Computed values

* elementary step N<sub>2</sub>H<sub>4</sub>* → 2 NH<sub>2</sub>* over Ru(0001) in the presence of 2.5 coadsorbed acac ligands per nm², 1.59 nm² cell, acac: acetylacetonate: RPBE//rev-vdW-DF2 (remark: not checked against measurements) ΔE<sub>r</sub> (each adsorbed species calculated separately) -1.22 eV
* amorphous Ga<sub>2</sub>O<sub>3</sub>, Ga atom (neighbours O at 1.77, 1.82, 1.87 and 1.88 Å; nearest metal Ga at 2.80 Å; 5.43 Å from the defect) at an O vacancy holding one H (charge 0; as H on metal; the missing O was bonded to 3 Ga; nearest metals Ga at 1.7 Å, Ga at 1.8 Å, Ga at 2.4 Å, Ga at 3.0 Å and Ga at 3.2 Å): LAK on r²SCAN geometries (remark: a learned potential made the glass; this form is never the stable one in HSE06) atomic s spin population ρ<sub>s</sub> in the PAW sphere 0.001 electrons, spin-up minus spin-down p occupancy of the atom's PAW sphere 0.002 electrons, d-orbital spin population in the atom's PAW sphere 0.001 electrons
* AlCl* + H* → Al* + HCl* on the Al-terminated Al<sub>3</sub>Ta(110) surface: harmonic transition-state theory on RPBE//rev-vdW-DF2 (remark: probably too high; only an estimate, as no saddle converged) log10 of the forward rate constant in site⁻¹ s⁻¹ at 200 °C and unit coverages 3.7, log10 of the forward rate constant in site⁻¹ s⁻¹ at 300 °C and unit coverages 5.7, log10 of the forward rate constant in site⁻¹ s⁻¹ at 400 °C and unit coverages 7.1, log₁₀(k_−1/s⁻¹), reverse step, per site with θ = 1 for each reacting adsorbate, T = 300 °C 12.2
* GaInO<sub>4</sub>Zn (space group P2/m), substitutional nitrogen on the oxygen site, cation-ordered structure, O site coordinated by 2 Ga + 2 Zn, average distance 2.03 Å, total magnetic moment 2 μB for q = +1 and 1 μB for q = 0, metastable configuration for q = +1: DD-r²SCAN (remark: one charge is never the lowest (negative U); such barriers missed their lab check, and real ones can be far lower) classical activation energy for electron capture at charge +1, from the CC diagram 0.86 eV, ΔE<sub>b</sub> for e⁻ capture (Marcus), initial charge state +1 1.42 eV, Marcus barrier for hole capture in charge state 0 0.00 eV
* CTi (space group Fm-3m), substitutional nickel on the carbon site, chemical-potential range limited by precipitation of the pure elements or by vacancies forming spontaneously, without other compounds as competing phases: DFT (r2SCAN) (remark: not checked against measurements) E<sub>sol</sub>(Ni), Ti-rich, μ_Ni = E<sub>bulk</sub>(Ni) 2.91 eV, E<sub>sol</sub>(Ni), C-rich, μ_Ni = E<sub>bulk</sub>(Ni) 3.71 eV
* amorphous SiO<sub>2</sub> surface with an OH density of 4.1 nm⁻², reaction O-H* + Mo(cht)(CO)3 → O-Mo(CO)3(cht·H)* (Mo(cht)(CO)3 = tricarbonyl(cycloheptatriene)molybdenum) at a full inhibitor layer of butylphosphonic acid (bound by BuPO3H2 + OH* → PC4H10O3* + H2O; 3.4 per nm²), 1.45 nm² supercell, gas pressure 10 Pa: transition-state theory on optB88-vdW//r²SCAN+rVV10 (remark: not checked against measurements; an unconfirmed saddle; one patch of a glass that a learned potential made; the slab has a lower form; with estimated vibrations) lg(k/s⁻¹) for the reaction starting from the adsorbed state, 250 °C -12.1
* gaseous ZrCl4(NH3)⁺, doublet, cation of: amminetetrachlorozirconium: ωB97X-D3(BJ) min. Zr-Cl distance (centre to ligand) 2.279 Å, longest Zr(center)–Cl(ligand) distance 2.464 Å, Zr–N distance 2.305 Å, smallest ∠(Cl–Zr–Cl) 63 deg, ∠(Cl–Zr–Cl)_max 123 deg, smallest ∠(Cl–Zr–N) 82 deg
* one aluminum atom on an unsupported 1H-WSe<sub>2</sub> monolayer with two neighbouring columns of selenium removed, transition-state structure for through-plane migration across the sheet: r²SCAN+rVV10 perpendicular distance from the mid-plane of the sheet 0.96 Å, atoms-in-molecules (AIM) charge on Al 1.49 e, μ_Al (Hirshfeld) 0.05 μ_B, total spin moment M<sub>tot</sub> 1 μ_B, d<sub>min</sub>(Al–W) 2.47 Å, d<sub>min</sub>(Al–Se) 2.49 Å
* Al<sub>3</sub>V (213) (space group I4/mmm), outer planes as cut: Al/V/Al/Al at depths of 0.0/0.4/0.7/1.1 Å, axes: 3.8 × 3.8 × 8.3 Å: rev-vdW-DF2 (remark: not checked against measurements) E<sub>vac</sub> − E<sub>F</sub> 4.39 eV
* polar Pca2₁ ZrO<sub>2</sub> containing Ga on 6.25% of cation sites together with compensating O-site vacancies on 1.56% of O sites, unstressed, one Zr<sub>30</sub>Ga<sub>2</sub>O<sub>63</sub> SQS, +P to −P along the lowest unconstrained path located, 32 f.u. switched: DFT (PBEsol) (remark: not checked against measurements) barrier height for polarization switching 24.3 meV per formula unit
* Y2Ru3Ge5 (space group Ibam), r2SCAN structure, axes c < a < b: r²SCAN+SOC Sharvin conductance per unit area through the (111) plane 0.101 ×10¹⁵ S/m²
* gaseous Mo(CF3)Cl5: PBE0-D3(BJ) Mo-C bond length (central atom to ligand) 2.244 Å, shortest Mo–Cl bond distance between the central atom and a ligand 2.238 Å, longest Mo-Cl bond length, centre to ligand 2.358 Å, intrinsic atomic orbital (IAO) charge of the central Mo atom 1.19 e, Bader partial charge on the Mo centre 2.15 e